Calculations on ordered AgBTe1.5Se0.5 (space group C2, monoclinic) with DFT-LDA yield a formation energy of 0.16 eV atom⁻¹.
With DFT (PBEsol), we obtain for KTlPb2Br6 (space group R3, rhombohedral) a formation energy of -1.17 eV atom⁻¹.
With PET-OMat-S (machine-learned potential), we obtain for IrNi2InB (space group P4/mmm, tetragonal) a formation energy of -0.20 eV atom⁻¹.
Calculations on PdCuBiO (space group P4/nmm, tetragonal) with MS-PBEl yield a formation energy of -0.23 eV atom⁻¹.
With BEEF-vdW, we obtain for PtSeTe (space group C2/m) a formation energy of -0.32 eV atom⁻¹.
With hybrid DFT (HSE06), we obtain for SrAgZn2Si2 (space group P-3m1) a formation energy of -0.10 eV atom⁻¹.
With DFT-LDA, we obtain for TiMoN2 (space group I41/amd, tetragonal) (remark: doubtful: it includes the strain energy of another functional's geometry) a formation energy of -1.35 eV atom⁻¹.
With DFT-LDA, we obtain for ordered In0.25Ga0.75P0.25Sb0.75 (space group P3m1, trigonal) (remark: doubtful: it includes the strain energy of another functional's geometry) a formation energy of -0.09 eV atom⁻¹.
With DFT (PBEsol), we obtain for ordered GaAs0.4Sb0.6 (space group R-3m, rhombohedral) a formation energy of -0.01 eV atom⁻¹.
With DFT (PBEsol), we obtain for HgScAu2Si2 (space group P-6m2) a formation energy of -0.40 eV atom⁻¹.
With hybrid DFT (HSE06), we obtain for MgAu2SnTe4 (space group I-4, tetragonal) (remark: doubtful: it includes the strain energy of another functional's geometry) a formation energy of -0.35 eV atom⁻¹.
Calculations on W2IrRu (space group Cmmm, orthorhombic) with rSCAN (remark: doubtful: it includes the strain energy of another functional's geometry) yield a formation energy of -0.11 eV atom⁻¹.
Calculations on AuFe2Zn (space group P4/mmm, tetragonal) with PET-OMat-S (machine-learned potential) yield a formation energy of 0.03 eV atom⁻¹.
Calculations on ZrNi6Si4 (space group P-6m2, hexagonal) with DFT-LDA yield a formation energy of -0.77 eV atom⁻¹.
With rev-vdW-DF2, we obtain for ordered In1.5Ga0.5NAs (space group P3m1, trigonal) (remark: doubtful: it includes the strain energy of another functional's geometry) a formation energy of 0.04 eV atom⁻¹.
Calculations on Y4Te3SeF4 (space group Cm) with DFT (r2SCAN) yield a formation energy of -2.93 eV atom⁻¹.
With MACE-MPA-0+D3(BJ) (machine-learned potential), we obtain for BaSrTlTaO6 (space group F-43m) a formation energy of -2.62 eV atom⁻¹.
With DFT (PBEsol), we obtain for GaN (gallium(III) nitride) (space group P42/mnm, tetragonal) a formation energy of -0.53 eV atom⁻¹. When GaN (P63mc) is measured, the formation enthalpy is -37.7 kcal/mol (standard heat of formation extracted from N2 equilibrium pressure curve, equilibrium N2 pressure).
With PET-OMat-S (machine-learned potential), we obtain for BaSrSn2S4 (space group P2/m) a formation energy of -1.22 eV atom⁻¹.
Calculations on Li2CuBiS4 (space group I-42m, tetragonal) with DFT (PBEsol) yield a formation energy of -0.56 eV atom⁻¹.
Calculations on Au5Ag (space group P4/mmm) with r²SCAN+rVV10 yield a formation energy of -0.03 eV atom⁻¹.
With r²SCAN+D3(BJ), we obtain for MgZn4O5 (space group C2/m) (remark: doubtful: it includes the strain energy of another functional's geometry) a formation energy of -1.86 eV atom⁻¹.
Calculations on K3AuSe2 (space group R-3c, rhombohedral) with SOGGA11 (remark: doubtful: it includes the strain energy of another functional's geometry) yield a formation energy of -0.76 eV atom⁻¹.
Calculations on TiRh4Zn2Ga (space group P4/mmm, tetragonal) with DFT (PBEsol) yield a formation energy of -0.72 eV atom⁻¹.
With DFT (r2SCAN), we obtain for ZrN (zirconium mononitride) (space group P63/mmc, hexagonal) a formation energy of -1.95 eV atom⁻¹. Experiment gives ZrN (rock-salt, Fm-3m) a formation enthalpy of -88 kcal/mol (298 K).
With SevenNet-0 (machine-learned potential), we obtain for ordered PbCdSe0.5Te1.5 (space group Pm, monoclinic) a formation energy of -0.42 eV atom⁻¹.
Calculations on Ti6AuPd (space group Pm-3, cubic) with DFT-LDA yield a formation energy of -0.42 eV atom⁻¹.
With r²SCAN+D3(BJ)-ATM+SOC, we obtain for Cs5HF4 (space group C2/m, monoclinic) (remark: doubtful: it includes the strain energy of another functional's geometry) a formation energy of -2.38 eV atom⁻¹.
Calculations on Mg2Cd (space group C2/c) with hybrid DFT (HSE06) yield a formation energy of -0.07 eV atom⁻¹.
With DFT (PBEsol), we obtain for FrIrF6 (space group R-3, rhombohedral) a formation energy of -1.94 eV atom⁻¹.
With DFT (PBEsol), we obtain for Pd5GeP (space group P4/mmm, tetragonal) a formation energy of -0.51 eV atom⁻¹.
With DFT (r2SCAN), we obtain for MnNiIrPt (space group Pmmm, orthorhombic) a formation energy of -0.29 eV atom⁻¹.